{"formula": "MnZn (110)", "sg": "Pm-3m, #221", "case": "10.4 Å thick layer", "xc": "LDA", "DOS within ~0.2 eV of EF [states/eV per atom]": 0.875, "spin polarization near EF [%]": -56.87, "maximum atom-resolved spin moment [Bohr magnetons]": 3.152}
{"formula": "hexagonal NiSe", "xc": "PBEsol", "DOS within ~0.2 eV of EF [states/eV per atom]": 0.632, "avg. Fermi velocity vF [10⁵ m/s]": 4.227}
{"formula": "6R-TaS2", "sg": "R3m", "xc": "rev-vdW-DF2", "DOS within ~0.2 eV of EF [states/eV per atom]": 0.545}
{"formula": "LiPd2Sn", "case": "(110) film, about 9 Å thick, with Zn for the outermost Sn", "xc": "PBE", "remark": "doubtful", "DOS within ~0.2 eV of EF [states/eV per atom]": 0.465}
{"formula": "ordered TiSi0.5Ge1.5 (100)", "sg": "C2, #5", "case": "6.4 Å thick layer", "xc": "r2SCAN", "DOS within ~0.2 eV of EF [states/eV per atom]": 0.596}
{"formula": "LiCoO2", "sg": "P4/mmm, #123", "xc": "WC", "DOS within ~0.2 eV of EF [states/eV per atom]": 0.636, "avg. Fermi velocity vF [10⁵ m/s]": 3.130, "spin polarization near EF [%]": -50.99, "maximum atom-resolved spin moment [Bohr magnetons]": 1.914}
{"formula": "NaLi6Sc (10-10)", "sg": "R-3m, #166", "case": "5.8 Å thick layer", "xc": "RPBE", "DOS within ~0.2 eV of EF [states/eV per atom]": 0.863}
{"formula": "CeIr2P2 (100)", "sg": "P4/nmm, #129", "case": "8.2 Å thick layer", "xc": "rSCAN", "DOS within ~0.2 eV of EF [states/eV per atom]": 0.862}
{"formula": "VNbO4", "sg": "Imm2", "xc": "PBE", "remark": "doubtful", "DOS within ~0.2 eV of EF [states/eV per atom]": 0.174, "spin polarization near EF [%]": 85.49}
{"formula": "Cu6Zn (11-20)", "sg": "R-3m, #166", "case": "6.4 Å thick layer", "xc": "WC", "DOS within ~0.2 eV of EF [states/eV per atom]": 0.371}
{"formula": "NiGe", "sg": "Pmmn", "case": "(010) surface, 6.7 Å film", "xc": "r2SCAN", "DOS within ~0.2 eV of EF [states/eV per atom]": 0.383}
{"formula": "NbMo5", "case": "film, in (100) orientation,, slab thickness ca. 8 Å, Miller indices {111} referred to the underlying cubic lattice", "xc": "LDA", "DOS within ~0.2 eV of EF [states/eV per atom]": 0.874}
{"formula": "WSiGe", "sg": "Pmmn", "case": "(010) surface, 4.0 Å film", "xc": "revPBE", "DOS within ~0.2 eV of EF [states/eV per atom]": 1.104}
{"formula": "B27 TiSi (010)", "case": "9.1 Å thick layer", "xc": "LDA", "DOS within ~0.2 eV of EF [states/eV per atom]": 0.595}
{"formula": "HfWN2", "sg": "P-6m2, #187", "xc": "PBE", "DOS within ~0.2 eV of EF [states/eV per atom]": 0.171, "avg. Fermi velocity vF [10⁵ m/s]": 2.636}
{"formula": "AgIn (100)", "sg": "C2/m, #12", "case": "14.4 Å thick layer", "xc": "rev-vdW-DF2", "remark": "doubtful", "DOS within ~0.2 eV of EF [states/eV per atom]": 0.336}
{"formula": "ordered Ta0.5Nb0.5N (11-20)", "sg": "P-6m2, #187", "case": "4.4 Å thick layer", "xc": "PBE", "DOS within ~0.2 eV of EF [states/eV per atom]": 0.894}
{"formula": "α-Bi (10-11)", "case": "7.4 Å thick layer", "xc": "PBE", "DOS within ~0.2 eV of EF [states/eV per atom]": 0.198}
{"formula": "W5Mo (010)", "sg": "Cmmm, #65", "case": "4.5 Å thick layer", "xc": "PBEsol", "DOS within ~0.2 eV of EF [states/eV per atom]": 1.027}
{"formula": "NiCu3", "sg": "C2/m", "case": "(010) surface, 3.8 Å film", "xc": "PBEsol", "remark": "doubtful", "DOS within ~0.2 eV of EF [states/eV per atom]": 0.567}
{"formula": "MoSi2C3", "sg": "Imm2, #44", "xc": "LDA", "DOS within ~0.2 eV of EF [states/eV per atom]": 0.458}
{"formula": "CoFe (010)", "sg": "Cmme, #67", "case": "8.1 Å thick layer", "xc": "revPBE", "DOS within ~0.2 eV of EF [states/eV per atom]": 1.031, "spin polarization near EF [%]": -71.03, "maximum atom-resolved spin moment [Bohr magnetons]": 2.825}
{"formula": "TiW2 (100)", "sg": "Fmmm, #69", "case": "4.7 Å thick layer", "xc": "r2SCAN", "remark": "doubtful", "DOS within ~0.2 eV of EF [states/eV per atom]": 0.865}
{"formula": "ZrNbN2 (11-20)", "sg": "P-6m2, #187", "case": "9.1 Å thick layer", "xc": "AM05", "DOS within ~0.2 eV of EF [states/eV per atom]": 0.552}